Simulation summary

crystal	space group	system	theory	remark	result
SnW₃Se₄Te₄	Pmm2	-	TM	doubtful: it includes the strain energy of another functional's geometry	ΔH_f -0.16 eV/atom
Ti2WIn	P4/mmm	+3% uniaxial strain along [110]	optB86b-vdW	-	average DOS within approximately ±0.2 eV of the Fermi level 0.671 states/eV per atom; average v_F 3.232 10⁵ m/s; energy relative to the unstrained structure 9.149 meV/atom; σ (uniaxial, tension positive) 5.759 GPa
NbAl₃O₇	Cmcm	-	HSE06	without LO-TO splitting	highest-frequency Γ mode without LO–TO splitting 1122 1/cm
AlGaAg₂O₄	P-3m1	-	r²SCAN	doubtful	directionally averaged hole effective mass (harmonic mean) 2.513 m_e